Simulation summary

| Crystal | Symmetry | Theory | Elastic shear modulus [GPa] | Young's modulus of elasticity [GPa] |
|---|---|---|---|---|
| NbPd2Pt | I4/mmm | r²SCAN | 93 | 246 |
| InLu3N2 | P63/mmc | r²SCAN | 86 | 208 |
| CdMg2S5Zn2 | Cm | r²SCAN | 24 | 64 |
| B12Zr | Fm-3m | GGA-PBEsol | 209 | 487 |
| FeMo11Si24 | C2 | r²SCAN | 156 | 376 |
| C5Ta2Zr3 | R-3m | r²SCAN | 203 | 489 |
| AlEr2Te | Cmcm | r²SCAN | 41 | 103 |
| Ga4Bi3As | P-43m | r2SCAN+rVV10 | 27 | 69 |